First-principles data

With DFT (r2SCAN), we obtain for BaMnTeO₆ (P312, No. 149) (remark: without scattering by spins) a lattice thermal conductivity κa at 300 K from r2SCAN BTE calculations of 9.78 W m-1 K-1, a r2SCAN lattice thermal conductivity κL in the b direction at 300 K from the phonon Boltzmann equation of 9.78 W m-1 K-1, a r2SCAN BTE lattice thermal conductivity along c at 300 K of 4.84 W m-1 K-1, an average LTC at 300 K excluding isotope scattering, from r2SCAN Boltzmann transport calculations of 8.23 W m-1 K-1 and a highest principal lattice thermal conductivity (LTC) at 300 K from an r2SCAN phonon BTE calculation of 9.78 W m-1 K-1.
With DFT (r2SCAN), we obtain for Si a lattice thermal conductivity κa at 300 K from r2SCAN BTE calculations of 159.79 W m-1 K-1, a r2SCAN lattice thermal conductivity κL in the b direction at 300 K from the phonon Boltzmann equation of 159.79 W m-1 K-1, a r2SCAN BTE lattice thermal conductivity along c at 300 K of 159.79 W m-1 K-1, a phonon MFP at 50% of cumulative κL at 300 K from the Boltzmann transport equation with r2SCAN of 446.6 nm, an average LTC at 300 K excluding isotope scattering, from r2SCAN Boltzmann transport calculations of 169.56 W m-1 K-1 and a fractional four-phonon contribution to the inverse lifetime of heat-carrying phonons at 300 K from Boltzmann transport theory at the r2SCAN level of 7.1 %. Experimentally, Si (Fd-3m) has a thermal conductivity of 150 W/(m K) (diamond cubic, 300 K) and a thermal conductivity of 156 W/(m K) (300 K, bulk).
Calculations on AgCd₃InS₅ (P1, No. 1) with DFT (r2SCAN) yield a lattice thermal conductivity κa at 300 K from r2SCAN BTE calculations of 2.58 W m-1 K-1, a r2SCAN lattice thermal conductivity κL in the b direction at 300 K from the phonon Boltzmann equation of 2.21 W m-1 K-1, a r2SCAN BTE lattice thermal conductivity along c at 300 K of 2.21 W m-1 K-1, a phonon MFP at 50% of cumulative κL at 300 K from the Boltzmann transport equation with r2SCAN of 89.1 nm, an average LTC at 300 K excluding isotope scattering, from r2SCAN Boltzmann transport calculations of 2.35 W m-1 K-1 and a fractional four-phonon contribution to the inverse lifetime of heat-carrying phonons at 300 K from Boltzmann transport theory at the r2SCAN level of 28.2 %.
With DFT (r2SCAN), we obtain for Ca2ScSbO6 (P21/c) a lattice thermal conductivity κa at 300 K from r2SCAN BTE calculations of 6.70 W m-1 K-1, a r2SCAN lattice thermal conductivity κL in the b direction at 300 K from the phonon Boltzmann equation of 6.68 W m-1 K-1, a r2SCAN BTE lattice thermal conductivity along c at 300 K of 7.21 W m-1 K-1, a phonon MFP at 50% of cumulative κL at 300 K from the Boltzmann transport equation with r2SCAN of 45.7 nm, an average LTC at 300 K excluding isotope scattering, from r2SCAN Boltzmann transport calculations of 6.96 W m-1 K-1 and a fractional four-phonon contribution to the inverse lifetime of heat-carrying phonons at 300 K from Boltzmann transport theory at the r2SCAN level of 9.2 %.
With DFT (r2SCAN), we obtain for LaGa₂H₂ (P-3m1, No. 164) (remark: without scattering by electrons; metallic, and in good metals electrons carry most of the heat; the lattice part leaves out scattering by electrons, so may be too high) a lattice thermal conductivity κa at 300 K from r2SCAN BTE calculations of 6.71 W m-1 K-1, a r2SCAN lattice thermal conductivity κL in the b direction at 300 K from the phonon Boltzmann equation of 6.71 W m-1 K-1, a r2SCAN BTE lattice thermal conductivity along c at 300 K of 3.88 W m-1 K-1, an average LTC at 300 K excluding isotope scattering, from r2SCAN Boltzmann transport calculations of 5.83 W m-1 K-1 and a highest principal lattice thermal conductivity (LTC) at 300 K from an r2SCAN phonon BTE calculation of 6.71 W m-1 K-1.
With DFT (r2SCAN), we obtain for GaSiO₃ (P-31m, No. 162) a lattice thermal conductivity κa at 300 K from r2SCAN BTE calculations of 29.21 W m-1 K-1, a r2SCAN lattice thermal conductivity κL in the b direction at 300 K from the phonon Boltzmann equation of 29.21 W m-1 K-1, a r2SCAN BTE lattice thermal conductivity along c at 300 K of 28.95 W m-1 K-1, a phonon MFP at 50% of cumulative κL at 300 K from the Boltzmann transport equation with r2SCAN of 288.2 nm, an average LTC at 300 K excluding isotope scattering, from r2SCAN Boltzmann transport calculations of 29.41 W m-1 K-1 and a fractional four-phonon contribution to the inverse lifetime of heat-carrying phonons at 300 K from Boltzmann transport theory at the r2SCAN level of 3.5 %.
With r2SCAN+rVV10, we obtain for wurtz-kesterite Li₂ZnSnSe₄ a lattice thermal conductivity κa at 300 K from r2SCAN BTE calculations of 5.28 W m-1 K-1, a r2SCAN lattice thermal conductivity κL in the b direction at 300 K from the phonon Boltzmann equation of 4.60 W m-1 K-1, a r2SCAN BTE lattice thermal conductivity along c at 300 K of 4.83 W m-1 K-1, a phonon MFP at 50% of cumulative κL at 300 K from the Boltzmann transport equation with r2SCAN of 92.5 nm, an average LTC at 300 K excluding isotope scattering, from r2SCAN Boltzmann transport calculations of 4.86 W m-1 K-1 and a 4ph share of heat-carrying phonon scattering at T = 300 K in vdW-corrected r2SCAN of 15.2 %.
With DFT (r2SCAN), we obtain for wurtzite CdSe a lattice thermal conductivity κa at 300 K from r2SCAN BTE calculations of 6.59 W m-1 K-1, a r2SCAN lattice thermal conductivity κL in the b direction at 300 K from the phonon Boltzmann equation of 6.59 W m-1 K-1, a r2SCAN BTE lattice thermal conductivity along c at 300 K of 7.44 W m-1 K-1, a phonon MFP at 50% of cumulative κL at 300 K from the Boltzmann transport equation with r2SCAN of 142.2 nm, an average LTC at 300 K excluding isotope scattering, from r2SCAN Boltzmann transport calculations of 7.00 W m-1 K-1 and a fractional four-phonon contribution to the inverse lifetime of heat-carrying phonons at 300 K from Boltzmann transport theory at the r2SCAN level of 37.8 %. In experiments on CdSe (P63mc), the thermal conductivity is 6.2 W/(m K) (hexagonal, point group 6mm, single crystal, in the basal plane, 293 K) and the thermal conductivity is 6.9 W/(m K) (hexagonal, single crystal, along c, undoped).
Calculations on ZnIn₂SnP₄ (I-42m, No. 121) with DFT (r2SCAN) yield a lattice thermal conductivity κa at 300 K from r2SCAN BTE calculations of 38.14 W m-1 K-1, a r2SCAN lattice thermal conductivity κL in the b direction at 300 K from the phonon Boltzmann equation of 38.14 W m-1 K-1, a r2SCAN BTE lattice thermal conductivity along c at 300 K of 38.65 W m-1 K-1, a phonon MFP at 50% of cumulative κL at 300 K from the Boltzmann transport equation with r2SCAN of 436.6 nm, an average LTC at 300 K excluding isotope scattering, from r2SCAN Boltzmann transport calculations of 40.74 W m-1 K-1 and a fractional four-phonon contribution to the inverse lifetime of heat-carrying phonons at 300 K from Boltzmann transport theory at the r2SCAN level of 19.6 %.
With DFT (r2SCAN), we obtain for Ba₂NdSbO₆ (R-3, No. 148) a lattice thermal conductivity κa at 300 K from r2SCAN BTE calculations of 1.38 W m-1 K-1, a r2SCAN lattice thermal conductivity κL in the b direction at 300 K from the phonon Boltzmann equation of 1.38 W m-1 K-1, a r2SCAN BTE lattice thermal conductivity along c at 300 K of 1.49 W m-1 K-1, a phonon MFP at 50% of cumulative κL at 300 K from the Boltzmann transport equation with r2SCAN of 1.7 nm, an average LTC at 300 K excluding isotope scattering, from r2SCAN Boltzmann transport calculations of 1.42 W m-1 K-1 and a fractional four-phonon contribution to the inverse lifetime of heat-carrying phonons at 300 K from Boltzmann transport theory at the r2SCAN level of 26.9 %.
Calculations on Ca₂MgAl₂Si₃O₁₂ (P-1, No. 2) with DFT (r2SCAN) yield a lattice thermal conductivity κa at 300 K from r2SCAN BTE calculations of 5.98 W m-1 K-1, a r2SCAN lattice thermal conductivity κL in the b direction at 300 K from the phonon Boltzmann equation of 6.98 W m-1 K-1, a r2SCAN BTE lattice thermal conductivity along c at 300 K of 6.68 W m-1 K-1, a phonon MFP at 50% of cumulative κL at 300 K from the Boltzmann transport equation with r2SCAN of 37.5 nm, an average LTC at 300 K excluding isotope scattering, from r2SCAN Boltzmann transport calculations of 6.67 W m-1 K-1 and a fractional four-phonon contribution to the inverse lifetime of heat-carrying phonons at 300 K from Boltzmann transport theory at the r2SCAN level of 5.1 %.
With r2SCAN+rVV10, we obtain for MgSnAsP (I212121) a lattice thermal conductivity κa at 300 K from r2SCAN BTE calculations of 12.28 W m-1 K-1, a r2SCAN lattice thermal conductivity κL in the b direction at 300 K from the phonon Boltzmann equation of 12.83 W m-1 K-1, a r2SCAN BTE lattice thermal conductivity along c at 300 K of 13.13 W m-1 K-1, a phonon MFP at 50% of cumulative κL at 300 K from the Boltzmann transport equation with r2SCAN of 204.4 nm, an average LTC at 300 K excluding isotope scattering, from r2SCAN Boltzmann transport calculations of 13.13 W m-1 K-1 and a fractional four-phonon contribution to the inverse lifetime of heat-carrying phonons at 300 K from Boltzmann transport theory at the r2SCAN level of 8.9 %.
Calculations on KAsTeO₆ (P312, No. 149) with DFT (r2SCAN) yield a lattice thermal conductivity κa at 300 K from r2SCAN BTE calculations of 11.27 W m-1 K-1, a r2SCAN lattice thermal conductivity κL in the b direction at 300 K from the phonon Boltzmann equation of 11.27 W m-1 K-1, a r2SCAN BTE lattice thermal conductivity along c at 300 K of 1.53 W m-1 K-1, a phonon MFP at 50% of cumulative κL at 300 K from the Boltzmann transport equation with r2SCAN of 27.1 nm, an average LTC at 300 K excluding isotope scattering, from r2SCAN Boltzmann transport calculations of 8.12 W m-1 K-1 and a fractional four-phonon contribution to the inverse lifetime of heat-carrying phonons at 300 K from Boltzmann transport theory at the r2SCAN level of 11.3 %.
Calculations on B20 RuGe (P213) with r2SCAN+rVV10 yield a lattice thermal conductivity κa at 300 K from r2SCAN BTE calculations of 9.19 W m-1 K-1, a r2SCAN lattice thermal conductivity κL in the b direction at 300 K from the phonon Boltzmann equation of 9.19 W m-1 K-1, a r2SCAN BTE lattice thermal conductivity along c at 300 K of 9.19 W m-1 K-1, a phonon MFP at 50% of cumulative κL at 300 K from the Boltzmann transport equation with r2SCAN of 33.2 nm, an average LTC at 300 K excluding isotope scattering, from r2SCAN Boltzmann transport calculations of 9.60 W m-1 K-1 and a 4ph share of heat-carrying phonon scattering at T = 300 K in vdW-corrected r2SCAN of 4.43 %.
With DFT (r2SCAN), we obtain for Al₂CS (I-42d, No. 122) a lattice thermal conductivity κa at 300 K from r2SCAN BTE calculations of 62.20 W m-1 K-1, a r2SCAN lattice thermal conductivity κL in the b direction at 300 K from the phonon Boltzmann equation of 62.20 W m-1 K-1, a r2SCAN BTE lattice thermal conductivity along c at 300 K of 69.46 W m-1 K-1, a phonon MFP at 50% of cumulative κL at 300 K from the Boltzmann transport equation with r2SCAN of 129.7 nm, an average LTC at 300 K excluding isotope scattering, from r2SCAN Boltzmann transport calculations of 65.80 W m-1 K-1 and a fractional four-phonon contribution to the inverse lifetime of heat-carrying phonons at 300 K from Boltzmann transport theory at the r2SCAN level of 5.3 %.
With DFT (r2SCAN), we obtain for 3R-AgGaO₂ a lattice thermal conductivity κa at 300 K from r2SCAN BTE calculations of 20.51 W m-1 K-1, a r2SCAN lattice thermal conductivity κL in the b direction at 300 K from the phonon Boltzmann equation of 20.51 W m-1 K-1, a r2SCAN BTE lattice thermal conductivity along c at 300 K of 29.02 W m-1 K-1, a phonon MFP at 50% of cumulative κL at 300 K from the Boltzmann transport equation with r2SCAN of 43.2 nm, an average LTC at 300 K excluding isotope scattering, from r2SCAN Boltzmann transport calculations of 23.66 W m-1 K-1 and a fractional four-phonon contribution to the inverse lifetime of heat-carrying phonons at 300 K from Boltzmann transport theory at the r2SCAN level of 13.8 %.